Within hybrid DFT (HSE06), KCuGaBO₄ [I4̄] (remark: doubtful) is found to have a hole conductivity effective mass (directional harmonic mean) of 3.771 mₑ.

Ag₂HgHfSTe₃ [Cm] was studied in DFT (r2SCAN), where its hole conductivity effective mass (directional harmonic mean) equals 0.514 mₑ.

Within MS-B86bl, Sb2GaN2As [P3m1] (remark: doubtful: the gap is so narrow that the bands may be inverted) is found to have a hole conductivity effective mass (directional harmonic mean) of 0.377 mₑ.

Within WC, TlGeSbBr₆ [P312] is found to have a hole conductivity effective mass (directional harmonic mean) of 0.461 mₑ.

Cs2RbKS2 [P-4m2] was studied in DFT (r2SCAN) (remark: doubtful), where its hole conductivity effective mass (directional harmonic mean) equals 2.398 mₑ.

IrAlS [Pmn2₁] was studied in TASK, where its hole conductivity effective mass (directional harmonic mean) equals 0.499 mₑ.

YLiSe₂ [P3̄m1] was studied in mTASK, where its hole conductivity effective mass (directional harmonic mean) equals 0.511 mₑ.

RbAgSc₂S₄ [P6̄m2] was studied in WC (remark: doubtful), where its hole conductivity effective mass (directional harmonic mean) equals 0.597 mₑ.

InGaAlBAs4 [I-4] was studied in DFT (r2SCAN), where its hole conductivity effective mass (directional harmonic mean) equals 0.168 mₑ.

Within DFT (PBEsol), RbH2SI [Pmma] is found to have a hole conductivity effective mass (directional harmonic mean) of 1.122 mₑ, a GH of 2.87 GPa, a Hill-averaged Young's modulus of 7.70 GPa, a largest normal-mode wavenumber at the simulation cell's Brillouin-zone center of 2361 cm^-1, a ν (Hill average) of 0.340 and a vL (polycrystal) of 2.127 km s⁻¹.

Ba₂SnGeO₆ [P2₁] was studied in r2SCAN+D3(BJ)-ATM, where its hole conductivity effective mass (directional harmonic mean) equals 3.584 mₑ.

Within DFT (r2SCAN), CsTlInNbTe₄ [I222] (remark: doubtful) is found to have a hole conductivity effective mass (directional harmonic mean) of 0.565 mₑ.

Within r2SCAN+D3(BJ), BaMgSe₂O₆ [R3̄] is found to have a hole conductivity effective mass (directional harmonic mean) of 3.429 mₑ.

In₄AsP₃ [Cm] was studied in DFT (PBEsol), where its hole conductivity effective mass (directional harmonic mean) equals 0.089 mₑ, its GH equals 30.22 GPa, its Hill-averaged Young's modulus equals 78.26 GPa, its ν (Hill average) equals 0.295 and its estimated Vickers hardness (empirical correlation) equals 4.563 GPa.

Within DFT (PBEsol), Cu2Au2SnPbO4 [C2] (remark: doubtful) is found to have a hole conductivity effective mass (directional harmonic mean) of 0.688 mₑ.

In₂PAs [R3̄m] was studied in TASK, where its hole conductivity effective mass (directional harmonic mean) equals 0.134 mₑ.

Within DFT (PBEsol), ScSnIO₆ [P312] (remark: doubtful) is found to have a hole conductivity effective mass (directional harmonic mean) of 0.452 mₑ.

Within DFT (PBEsol), LiIrO2 [R-3m] is found to have a hole conductivity effective mass (directional harmonic mean) of 1.922 mₑ, a GH of 33.04 GPa, a Hill-averaged Young's modulus of 91.06 GPa, an elastic modulus C11 of 273.3 GPa and an elastic modulus C12 of 133.7 GPa.

Within DFT (r2SCAN), GaAlBAs3 [C2221] is found to have a hole conductivity effective mass (directional harmonic mean) of 0.226 mₑ.

Cd₃Zn₂SeS₃Te [Cm] was studied in DFT (r2SCAN), where its hole conductivity effective mass (directional harmonic mean) equals 0.548 mₑ, its largest normal-mode wavenumber at the simulation cell's Brillouin-zone center equals 313.1 cm^-1 and its energy relative to the composition-weighted average of Cd₃Zn₂Se₄Te and Cd₃Zn₂S₄Te in their Imm2 forms equals 0.478 meV per atom.

GaSc₄N₅ [I4̄] was studied in DFT (LDA), where its hole conductivity effective mass (directional harmonic mean) equals 2.579 mₑ.

SnSi₅ [I4̄m2] was studied in BEEF-vdW, where its hole conductivity effective mass (directional harmonic mean) equals 0.191 mₑ, its GH equals 53.05 GPa, its Hill-averaged Young's modulus equals 129.2 GPa, its elastic modulus C11 equals 155.2 GPa and its elastic modulus C12 equals 24.35 GPa.

Within DFT (LDA), BiGaO₃ [Cm] is found to have a hole conductivity effective mass (directional harmonic mean) of 0.987 mₑ.

Within MS0, LiRhSe2 [R-3m] is found to have a hole conductivity effective mass (directional harmonic mean) of 1.883 mₑ and a median of the energy distribution of optical transitions of 3.041 eV.